Formula & Symmetry & Theory & Result \\
\hline
Cd4CaSr3O8 & Pm & SevenNet-l3i5 (machine-learned potential) & cell volume per atom 15.4 Å^3/atom \\
GaZnAg2Y4 & R-3m & DFT (LDA) & density of states within about 0.2 eV of the Fermi energy 0.946 states/eV per atom \\